At the r²SCAN+rVV10 level, La2YScO (P4/mmm) shows an ε2 at 3 eV excluding the intraband (Drude) term of 8.1 and an ε2 at 5 eV excluding the intraband (Drude) term of 4.4.
At the r²SCAN+rVV10 level, AgSn4Te5 (I4/mmm) shows an ε2 at 0.5 eV excluding the intraband (Drude) term of 20, an ε2 at 0.75 eV excluding the intraband (Drude) term of 10, an ε2 at 1 eV excluding the intraband (Drude) term of 12, an ε2 at 1.25 eV excluding the intraband (Drude) term of 32, an ε2 at 1.5 eV excluding the intraband (Drude) term of 46 and an ε2 at 2 eV excluding the intraband (Drude) term of 45.
At the r2SCAN level, La2Pd4GaSn3 (P-4m2) shows an ε2 at 3 eV excluding the intraband (Drude) term of 6.8 and an ε2 at 5 eV excluding the intraband (Drude) term of 6.8.
According to r2SCAN, ZnIn2Ga (P4/mmm) has an ε2 at 3 eV excluding the intraband (Drude) term of 3.9 and an ε2 at 5 eV excluding the intraband (Drude) term of 0.82.
At the r2SCAN level, Sc2PdZn (P4/mmm) shows an ε2 at 3 eV excluding the intraband (Drude) term of 8.5 and an ε2 at 5 eV excluding the intraband (Drude) term of 12.
According to r2SCAN, NbRhB3 (Cmcm) has an ε2 at 0.5 eV excluding the intraband (Drude) term of 51, an ε2 at 0.75 eV excluding the intraband (Drude) term of 42, an ε2 at 1 eV excluding the intraband (Drude) term of 35, an ε2 at 1.25 eV excluding the intraband (Drude) term of 32, an ε2 at 1.5 eV excluding the intraband (Drude) term of 28 and an ε2 at 2 eV excluding the intraband (Drude) term of 25.
At the r2SCAN level, BaCuGe (Pnma) shows an ε2 at 3 eV excluding the intraband (Drude) term of 9.2 and an ε2 at 5 eV excluding the intraband (Drude) term of 5.6.
According to r2SCAN, Ru2ZnAl3 (P4/mmm) has an ε2 at 3 eV excluding the intraband (Drude) term of 13 and an ε2 at 5 eV excluding the intraband (Drude) term of 9.1.